Within r²SCAN with HSE06 band edges, an Er/BeTe (001) Schottky contact (remark: this method failed a lab check: a barrier's change between two contacts on one III–V crystal; this method failed a lab check: a barrier's change between two nitrides or other such compounds on Si or Ge; 4f levels left out) is found to have an electron barrier height of 1.28 eV and a hole barrier height of 1.13 eV. In3ClF2 (space group P213) was studied in r2SCAN meta-GGA, where its magnetic moment per atom equals 0.00 μB/atom.